{"formula": "trigonal IrYLaI", "sg": "P-3m1", "xc": "r2SCAN+rVV10", "atomic volume [A^3/atom]": 30}